We ran DFT (r2SCAN) on aragonite-type AmBO3 and found that its Bader partial charge averaged over Am sites is 2.19 e, its Bader partial charge averaged over B sites is 2.39 e and its Bader partial charge averaged over O sites is -1.53 e.
We ran DFT (r2SCAN) on Mg3PdGa intermetallic (Pm, No. 6) and found that its Bader partial charge averaged over Mg sites is 1.32 e, its Bader partial charge averaged over Pd sites is -2.63 e and its Bader partial charge averaged over Ga sites is -1.32 e.
When Ti3Mn2Al (P4/mmm) is calculated with DFT (r2SCAN), the Bader partial charge averaged over Ti sites is 1.11 e, the Bader partial charge averaged over Mn sites is -1.30 e and the Bader partial charge averaged over Al sites is -0.72 e.
When SrFePuO6 (P-31c) is calculated with r2SCAN+U, the Bader partial charge averaged over Sr sites is 1.71 e, the Bader partial charge averaged over Fe sites is 1.92 e, the Bader partial charge averaged over Pu sites is 2.75 e and the Bader partial charge averaged over O sites is -1.06 e.
When MnRh5Zn4 intermetallic (P4/mmm, No. 123) is calculated with DFT (r2SCAN), the Bader partial charge averaged over Mn sites is 0.85 e, the Bader partial charge averaged over Rh sites is -0.54 e and the Bader partial charge averaged over Zn sites is 0.46 e.
We ran DFT (r2SCAN) on PrPdSn intermetallic (P-62m, No. 189) and found that its Bader partial charge averaged over Pr sites is 1.49 e, its Bader partial charge averaged over Pd sites is -1.16 e and its Bader partial charge averaged over Sn sites is -0.33 e.
We ran DFT (r2SCAN) on KCa2ReN4 (Pmn21) and found that its Bader partial charge averaged over K sites is 0.79 e, its Bader partial charge averaged over Ca sites is 1.52 e, its Bader partial charge averaged over Re sites is 2.26 e and its Bader partial charge averaged over N sites is -1.52 e.
We ran r2SCAN+rVV10 on C10H10N4O6Zn (P2_1/c, No. 14) and found that its Bader partial charge averaged over Zn sites is 1.38 e, its Bader partial charge averaged over C sites is 0.57 e, its Bader partial charge averaged over O sites is -1.26 e, its Bader partial charge averaged over N sites is -0.71 e and its Bader partial charge averaged over H sites is 0.33 e.
When BaB2S4 (R-3c, No. 167) is calculated with r2SCAN+rVV10, the Bader partial charge averaged over Ba sites is 1.56 e, the Bader partial charge averaged over B sites is 1.78 e and the Bader partial charge averaged over S sites is -1.28 e.
We ran DFT (r2SCAN) on Y8C3OS3 (R-3m) and found that its Bader partial charge averaged over Y sites is 1.74 e, its Bader partial charge averaged over C sites is -2.36 e, its Bader partial charge averaged over O sites is -1.54 e and its Bader partial charge averaged over S sites is -1.58 e.
When Sr3AsN (C2/m, No. 12) is calculated with r2SCAN+rVV10, the Bader partial charge averaged over Sr sites is 1.34 e, the Bader partial charge averaged over As sites is -2.09 e and the Bader partial charge averaged over N sites is -1.91 e.
When Sr2Sb2O2Se3 (C2/m) is calculated with DFT (r2SCAN), the Bader partial charge averaged over Sr sites is 1.58 e, the Bader partial charge averaged over Sb sites is 1.33 e, the Bader partial charge averaged over O sites is -1.37 e and the Bader partial charge averaged over Se sites is -1.03 e.
We ran DFT (r2SCAN) on SrAcPd2 intermetallic (Amm2, No. 38) and found that its Bader partial charge averaged over Sr sites is 1.30 e, its Bader partial charge averaged over Ac sites is 1.49 e and its Bader partial charge averaged over Pd sites is -1.39 e.
When NaVTeO6 (P-31c) is calculated with DFT (r2SCAN), the Bader partial charge averaged over Na sites is 0.91 e, the Bader partial charge averaged over V sites is 2.38 e, the Bader partial charge averaged over Te sites is 3.42 e and the Bader partial charge averaged over O sites is -1.12 e.
When YTi2Pt9 intermetallic (P4/mmm, No. 123) is calculated with DFT (r2SCAN), the Bader partial charge averaged over Y sites is 1.80 e, the Bader partial charge averaged over Ti sites is 1.71 e and the Bader partial charge averaged over Pt sites is -0.58 e.
When Na3MnRh2S6 (C2/m) is calculated with DFT (r2SCAN), the Bader partial charge averaged over Na sites is 0.85 e, the Bader partial charge averaged over Mn sites is 1.34 e, the Bader partial charge averaged over Rh sites is 0.64 e and the Bader partial charge averaged over S sites is -0.87 e.
We ran r2SCAN+U on BaMo2(P2O7)2 (C2/c) and found that its Bader partial charge averaged over Ba sites is 1.72 e, its Bader partial charge averaged over Mo sites is 2.13 e, its Bader partial charge averaged over P sites is 3.88 e and its Bader partial charge averaged over O sites is -1.54 e.
We ran r2SCAN+rVV10 on Ba2Sn4Bi5 intermetallic (C2/m, No. 12) and found that its Bader partial charge averaged over Ba sites is 1.28 e, its Bader partial charge averaged over Sn sites is -0.24 e and its Bader partial charge averaged over Bi sites is -0.32 e.
We ran DFT (r2SCAN) on Mg4Ni intermetallic (I4/m, No. 87) and found that its Bader partial charge averaged over Mg sites is 1.13 e and its Bader partial charge averaged over Ni sites is -4.53 e.
We ran DFT (r2SCAN) on Zr8C2N (C2/m, No. 12) and found that its Bader partial charge averaged over Zr sites is 0.81 e, its Bader partial charge averaged over C sites is -2.25 e and its Bader partial charge averaged over N sites is -1.98 e.
When Ba5Sr5Ca2 intermetallic (C2/m, No. 12) is calculated with DFT (r2SCAN), the Bader partial charge averaged over Ba sites is 0.30 e, the Bader partial charge averaged over Sr sites is 0.10 e and the Bader partial charge averaged over Ca sites is -1.00 e.
When C13H7ClF3NO2S (P-1, No. 2) is calculated with r2SCAN+rVV10, the Bader partial charge averaged over F sites is -0.68 e.
When C12H28N6NiS2 (P-1, No. 2) is calculated with r2SCAN+rVV10, the Bader partial charge averaged over N sites is -1.19 e, the Bader partial charge averaged over H sites is 0.08 e, the Bader partial charge averaged over Ni sites is 1.23 e, the Bader partial charge averaged over C sites is 0.29 e and the Bader partial charge averaged over S sites is 0.12 e.
When Li3Mn2Cl8 (C2/m) is calculated with r2SCAN+U, the Bader partial charge averaged over Li sites is 0.91 e, the Bader partial charge averaged over Mn sites is 1.54 e and the Bader partial charge averaged over Cl sites is -0.73 e.
When rubidium copper chloride (RbCu4Cl7) (Pmn2_1, No. 31) is calculated with r2SCAN+U+rVV10, the Bader partial charge averaged over Rb sites is 0.89 e, the Bader partial charge averaged over Cu sites is 0.81 e and the Bader partial charge averaged over Cl sites is -0.59 e.
When titanium tin arsenide (TiSnAs) (P4/nmm, No. 129) is calculated with DFT (r2SCAN), the Bader partial charge averaged over Ti sites is 1.42 e, the Bader partial charge averaged over Sn sites is -0.03 e and the Bader partial charge averaged over As sites is -1.38 e.
We ran DFT (r2SCAN) on copper titanium sulfide (Cu4Ti7S16) (R3m, No. 160) and found that its Bader partial charge averaged over Cu sites is 0.65 e, its Bader partial charge averaged over Ti sites is 1.85 e and its Bader partial charge averaged over S sites is -0.97 e.
When rubidium strontium lead fluoride (Rb3SrPb2F9) (P-3m1, No. 164) is calculated with DFT (r2SCAN), the Bader partial charge averaged over Rb sites is 0.92 e, the Bader partial charge averaged over Sr sites is 1.70 e, the Bader partial charge averaged over Pb sites is 1.57 e and the Bader partial charge averaged over F sites is -0.84 e.
We ran DFT (r2SCAN) on lithium barium iridium oxide (LiBa3Ir2O9) (P6_3/mmc, No. 194) and found that its Bader partial charge averaged over Li sites is 0.92 e, its Bader partial charge averaged over Ba sites is 1.62 e, its Bader partial charge averaged over Ir sites is 2.01 e and its Bader partial charge averaged over O sites is -1.09 e.
When yttrium titanium sulfide (Y2TiS5) (Pnma, No. 62) is calculated with DFT (r2SCAN), the Bader partial charge averaged over Y sites is 2.02 e, the Bader partial charge averaged over Ti sites is 1.86 e and the Bader partial charge averaged over S sites is -1.18 e.
We ran DFT (r2SCAN) on Hf8Pd3Ag (P4/mmm) and found that its Bader partial charge averaged over Pd sites is -1.51 e and its Bader partial charge averaged over Ag sites is -1.16 e.
When lanthanum nickel silicide (LaNiSi3) (I4mm, No. 107) is calculated with DFT (r2SCAN), the Bader partial charge averaged over La sites is 1.50 e, the Bader partial charge averaged over Ni sites is -0.74 e and the Bader partial charge averaged over Si sites is -0.25 e.